We ran revPBE on the neutral O vacancy in rutile titanium dioxide (No. 136) (24-atom cell, O-rich growth conditions) (remark: doubtful: it includes the strain energy of another functional's geometry) and found that its defect formation energy is 4.6 eV.
We ran r2SCAN+D3(BJ) on the (10-10) surface of Sc2VN3 (P-3m1) (10.7 Å film) and found that its E_vac − E_F is 2.9 eV.